Relaxed structures from a DFT study of (CH3)3CNH2 adsorbed on Ru(0001) precovered with 7.9 CO per nm²

They can include metastable forms and reference structures, such as a clean host or a free molecule. Learned potentials proposed many of the starting structures, and made any amorphous part.

A slab (C12H11NO8Ru64), relaxed in rev-vdW-DF2 with the first 32 atoms held:
96
Lattice="10.8425 0 0 -5.4212 9.3898 0 0 0 25" pbc="T T F"
Ru 0 1.565 6
Ru 2.711 1.565 6
Ru 5.421 1.565 6
Ru 8.132 1.565 6
Ru -1.355 3.912 6
Ru 1.355 3.912 6
Ru 4.066 3.912 6
Ru 6.777 3.912 6
Ru -2.711 6.26 6
Ru 0 6.26 6
Ru 2.711 6.26 6
Ru 5.421 6.26 6
Ru -4.066 8.607 6
Ru -1.355 8.607 6
Ru 1.355 8.607 6
Ru 4.066 8.607 6
Ru 1.355 0.783 8.138
Ru 4.066 0.783 8.138
Ru 6.777 0.783 8.138
Ru 9.487 0.783 8.138
Ru 0 3.13 8.138
Ru 2.711 3.13 8.138
Ru 5.421 3.13 8.138
Ru 8.132 3.13 8.138
Ru -1.355 5.477 8.138
Ru 1.355 5.477 8.138
Ru 4.066 5.477 8.138
Ru 6.777 5.477 8.138
Ru -2.711 7.825 8.138
Ru 0 7.825 8.138
Ru 2.711 7.825 8.138
Ru 5.421 7.825 8.138
Ru 0.004 1.563 10.232
Ru 8.136 1.563 10.235
Ru 1.364 3.91 10.23
Ru 6.786 3.907 10.23
Ru 2.733 1.565 10.254
Ru 5.41 1.565 10.253
Ru -1.351 3.92 10.281
Ru 4.073 3.906 10.264
Ru 0.005 6.246 10.292
Ru -2.701 6.25 10.291
Ru 2.711 6.256 10.258
Ru 5.432 6.255 10.257
Ru -4.064 8.584 10.257
Ru -1.35 8.602 10.265
Ru 1.367 8.583 10.258
Ru 4.072 8.595 10.25
Ru 4.07 0.778 12.343
Ru -2.724 7.814 12.326
Ru 0.015 7.814 12.328
Ru 1.38 0.746 12.382
Ru 6.756 0.745 12.382
Ru 9.492 0.801 12.402
Ru -0.015 3.102 12.404
Ru 2.737 3.107 12.442
Ru 5.403 3.107 12.441
Ru 8.153 3.101 12.408
Ru -1.352 5.527 12.41
Ru 1.371 5.516 12.352
Ru 4.071 5.512 12.406
Ru 6.768 5.519 12.35
Ru 2.693 7.804 12.365
Ru 5.438 7.806 12.369
C 1.361 3.836 13.796
C 6.788 3.837 13.796
C 4.09 8.707 13.806
C -1.358 2.445 13.922
C 4.061 2.546 13.949
C 1.378 0.785 14.283
C 6.764 0.792 14.282
C 4.073 5.579 14.31
H -2.612 7.89 14.507
H -0.165 7.944 14.471
N -1.351 5.438 14.625
H -0.535 4.847 14.846
H -2.171 4.856 14.853
O 1.308 4.131 14.963
O 6.83 4.134 14.963
O 4.057 8.552 14.987
O 4.069 2.323 15.111
O -1.35 2.421 15.11
O 1.357 0.83 15.435
O 6.788 0.844 15.435
C -0.1 7.398 15.448
O 4.075 5.598 15.462
H 0.827 6.806 15.465
C -2.606 7.372 15.5
C -1.341 6.545 15.644
H -3.518 6.764 15.58
H -0.036 8.185 16.212
H -2.641 8.174 16.25
C -1.306 5.875 17.03
H -0.402 5.258 17.141
H -2.188 5.233 17.172
H -1.303 6.641 17.819

A slab (C12H11NO8Ru64), relaxed in rev-vdW-DF2 with the first 32 atoms held:
96
Lattice="10.8425 0 0 -5.4212 9.3898 0 0 0 25" pbc="T T F"
Ru 0 1.565 6
Ru 2.711 1.565 6
Ru 5.421 1.565 6
Ru 8.132 1.565 6
Ru -1.355 3.912 6
Ru 1.355 3.912 6
Ru 4.066 3.912 6
Ru 6.777 3.912 6
Ru -2.711 6.26 6
Ru 0 6.26 6
Ru 2.711 6.26 6
Ru 5.421 6.26 6
Ru -4.066 8.607 6
Ru -1.355 8.607 6
Ru 1.355 8.607 6
Ru 4.066 8.607 6
Ru 1.355 0.783 8.138
Ru 4.066 0.783 8.138
Ru 6.777 0.783 8.138
Ru 9.487 0.783 8.138
Ru 0 3.13 8.138
Ru 2.711 3.13 8.138
Ru 5.421 3.13 8.138
Ru 8.132 3.13 8.138
Ru -1.355 5.477 8.138
Ru 1.355 5.477 8.138
Ru 4.066 5.477 8.138
Ru 6.777 5.477 8.138
Ru -2.711 7.825 8.138
Ru 0 7.825 8.138
Ru 2.711 7.825 8.138
Ru 5.421 7.825 8.138
Ru -1.343 3.898 10.209
Ru 4.078 3.926 10.216
Ru 4.086 8.595 10.246
Ru 0.017 1.575 10.268
Ru 2.733 1.551 10.282
Ru 5.418 1.553 10.288
Ru 8.125 1.564 10.26
Ru 1.352 3.913 10.25
Ru 6.802 3.915 10.251
Ru 2.726 6.242 10.252
Ru -2.695 6.262 10.254
Ru 0.008 6.272 10.253
Ru 5.418 6.253 10.27
Ru -4.057 8.592 10.261
Ru -1.345 8.59 10.298
Ru 1.353 8.602 10.252
Ru 1.35 0.754 12.345
Ru 6.787 0.758 12.337
Ru -2.712 7.834 12.329
Ru 0.02 7.83 12.331
Ru 5.439 7.842 12.314
Ru 4.082 0.717 12.425
Ru 9.507 0.784 12.421
Ru 0.028 3.099 12.372
Ru 2.694 3.121 12.393
Ru 5.455 3.124 12.401
Ru 8.12 3.099 12.375
Ru -1.362 5.439 12.39
Ru 1.351 5.489 12.407
Ru 4.064 5.463 12.362
Ru 6.76 5.533 12.422
Ru 2.748 7.813 12.406
C 1.427 2.43 13.837
C 4.072 3.75 13.829
C 6.76 2.561 13.865
C -1.61 5.037 14.229
C 6.327 5.869 14.239
C 9.532 1.054 14.298
C 1.336 5.39 14.301
C 3.11 7.7 14.26
H -2.546 7.759 14.506
H -0.073 7.771 14.537
N 4.097 0.834 14.652
H 3.29 1.433 14.874
H 4.918 1.416 14.87
O 1.405 2.22 15.016
O 6.789 2.338 15.04
O 4.052 3.897 15.015
O 9.541 1.2 15.444
O -1.721 4.854 15.37
O 6.104 6.043 15.363
O 3.321 7.631 15.398
O 1.332 5.313 15.453
C -2.584 8.282 15.496
C -0.076 8.292 15.527
H -3.505 8.882 15.538
H 0.833 8.906 15.598
C -1.336 9.124 15.68
H -2.641 7.485 16.249
H -0.028 7.497 16.285
C 4.067 0.409 17.062
H 3.17 1.036 17.177
H 4.956 1.043 17.197
H -1.36 9.037 17.854

A slab (C12H11NO8Ru64), relaxed in rev-vdW-DF2 with the first 32 atoms held:
96
Lattice="10.8425 0 0 -5.4212 9.3898 0 0 0 25" pbc="T T F"
Ru 0 1.565 6
Ru 2.711 1.565 6
Ru 5.421 1.565 6
Ru 8.132 1.565 6
Ru -1.355 3.912 6
Ru 1.355 3.912 6
Ru 4.066 3.912 6
Ru 6.777 3.912 6
Ru -2.711 6.26 6
Ru 0 6.26 6
Ru 2.711 6.26 6
Ru 5.421 6.26 6
Ru -4.066 8.607 6
Ru -1.355 8.607 6
Ru 1.355 8.607 6
Ru 4.066 8.607 6
Ru 1.355 0.783 8.138
Ru 4.066 0.783 8.138
Ru 6.777 0.783 8.138
Ru 9.487 0.783 8.138
Ru 0 3.13 8.138
Ru 2.711 3.13 8.138
Ru 5.421 3.13 8.138
Ru 8.132 3.13 8.138
Ru -1.355 5.477 8.138
Ru 1.355 5.477 8.138
Ru 4.066 5.477 8.138
Ru 6.777 5.477 8.138
Ru -2.711 7.825 8.138
Ru 0 7.825 8.138
Ru 2.711 7.825 8.138
Ru 5.421 7.825 8.138
Ru 0.008 1.563 10.23
Ru 2.734 1.563 10.246
Ru 5.411 1.562 10.25
Ru 8.138 1.56 10.241
Ru 1.359 3.911 10.227
Ru 6.792 3.905 10.233
Ru -4.056 8.582 10.244
Ru 4.074 8.607 10.241
Ru -1.347 3.925 10.278
Ru 4.078 3.909 10.269
Ru 0.006 6.247 10.285
Ru -2.705 6.262 10.273
Ru 2.725 6.26 10.277
Ru 5.434 6.258 10.276
Ru -1.343 8.61 10.27
Ru 1.365 8.586 10.257
Ru 4.066 0.77 12.332
Ru 1.379 5.515 12.344
Ru 4.025 5.485 12.344
Ru -2.696 7.827 12.323
Ru 0.006 7.812 12.326
Ru 2.67 7.795 12.346
Ru 1.388 0.747 12.381
Ru 6.748 0.748 12.386
Ru 9.495 0.804 12.402
Ru -0.009 3.104 12.399
Ru 2.741 3.124 12.449
Ru 5.407 3.096 12.433
Ru 8.154 3.108 12.39
Ru -1.365 5.528 12.42
Ru 6.771 5.481 12.419
Ru 5.41 7.83 12.454
C 1.383 3.848 13.806
C 6.82 3.813 13.84
C 5.528 6.336 13.847
C 4.095 8.731 13.848
C -1.327 2.387 13.911
C 4.051 2.725 13.988
C 1.412 0.763 14.282
C 6.702 0.809 14.285
H -0.048 7.889 14.461
N -1.345 5.425 14.637
H -2.521 7.883 14.56
H -0.566 4.783 14.841
H -2.194 4.892 14.882
O 6.899 3.886 15.032
O 1.313 4.125 14.974
O 5.205 6.125 14.973
O 3.834 8.61 15
O -1.324 2.387 15.098
O 4.069 2.547 15.152
O 1.403 0.798 15.435
O 6.686 0.87 15.436
H 0.935 6.681 15.377
C 0.039 7.315 15.421
C -2.455 7.422 15.577
C -1.234 6.525 15.662
H -3.39 6.878 15.77
H 0.18 8.08 16.196
H -2.377 8.259 16.285
C -1.175 5.844 17.041
H -0.293 5.192 17.117
H -2.077 5.237 17.212
H -1.115 6.603 17.833

A slab (C12H11NO8Ru64), relaxed in rev-vdW-DF2 with the first 32 atoms held:
96
Lattice="10.8425 0 0 -5.4212 9.3898 0 0 0 25" pbc="T T F"
Ru 0 1.565 6
Ru 2.711 1.565 6
Ru 5.421 1.565 6
Ru 8.132 1.565 6
Ru -1.355 3.912 6
Ru 1.355 3.912 6
Ru 4.066 3.912 6
Ru 6.777 3.912 6
Ru -2.711 6.26 6
Ru 0 6.26 6
Ru 2.711 6.26 6
Ru 5.421 6.26 6
Ru -4.066 8.607 6
Ru -1.355 8.607 6
Ru 1.355 8.607 6
Ru 4.066 8.607 6
Ru 1.355 0.783 8.138
Ru 4.066 0.783 8.138
Ru 6.777 0.783 8.138
Ru 9.487 0.783 8.138
Ru 0 3.13 8.138
Ru 2.711 3.13 8.138
Ru 5.421 3.13 8.138
Ru 8.132 3.13 8.138
Ru -1.355 5.477 8.138
Ru 1.355 5.477 8.138
Ru 4.066 5.477 8.138
Ru 6.777 5.477 8.138
Ru -2.711 7.825 8.138
Ru 0 7.825 8.138
Ru 2.711 7.825 8.138
Ru 5.421 7.825 8.138
Ru 0.001 1.548 10.237
Ru 1.375 3.908 10.227
Ru 6.788 3.914 10.234
Ru 4.059 8.601 10.233
Ru 2.729 1.562 10.261
Ru 5.422 1.559 10.253
Ru 8.15 1.557 10.252
Ru -1.348 3.923 10.281
Ru 4.072 3.908 10.265
Ru -2.704 6.247 10.298
Ru 0.006 6.239 10.296
Ru 5.448 6.242 10.25
Ru 2.714 6.258 10.251
Ru -4.048 8.579 10.25
Ru -1.35 8.598 10.27
Ru 1.365 8.576 10.262
Ru 4.08 0.776 12.347
Ru 9.496 0.79 12.345
Ru -2.705 7.815 12.33
Ru 0.014 7.812 12.33
Ru 2.701 7.802 12.307
Ru 1.383 0.749 12.391
Ru 6.793 0.723 12.401
Ru -0.006 3.095 12.398
Ru 2.744 3.104 12.446
Ru 5.414 3.103 12.428
Ru 8.159 3.099 12.409
Ru -1.351 5.528 12.42
Ru 1.378 5.511 12.353
Ru 4.066 5.503 12.406
Ru 6.779 5.497 12.363
Ru 5.41 7.829 12.405
C 1.35 3.843 13.793
C 6.799 3.808 13.802
C -1.329 2.491 13.897
C 4.14 2.482 13.934
C 5.057 8.11 14.247
C 6.944 0.646 14.288
C 1.498 0.902 14.281
C 3.995 5.454 14.307
H -2.682 7.85 14.528
H -0.227 7.966 14.478
N -1.348 5.438 14.639
H -2.157 4.839 14.864
H -0.518 4.866 14.857
O 1.291 4.13 14.963
O 6.83 4.098 14.971
O -1.319 2.345 15.077
O 4.154 2.258 15.097
O 7.046 0.626 15.44
O 1.551 1.004 15.43
O 4.846 8.267 15.376
O 3.955 5.409 15.459
H 0.796 6.86 15.479
C -2.649 7.336 15.521
C -0.146 7.428 15.458
H -3.539 6.696 15.607
C -1.362 6.543 15.659
H -0.103 8.221 16.217
H -2.706 8.136 16.272
C -1.302 5.875 17.044
H -0.382 5.281 17.149
H -2.167 5.211 17.192
H -1.313 6.639 17.833
